First-principles data

formula	case	functional	remark	atom-to-atom standard deviation σ of the Hf 4f chemical shift (initial state) [eV]
HfO2 on GaAs(110)	mean line of the regular Hf atoms inside the amorphous HfO2 in a stack	PBEsol on HSE06 geometries	one small model of the interface; the frozen core made Hf's shifts 21% too large in test molecules	0.19
a-HfO$_2$ between two TaN(001) contacts (4.8 extra O/nm²)	mean line of the regular Hf atoms 3 to 5.5 Å from the metal in the amorphous HfO2 in a stack	PBEsol on r2SCAN geometries	one small model of the interface; the stack has a lower, rebuilt form; the frozen core made Hf's shifts 21% too large in test molecules	0.24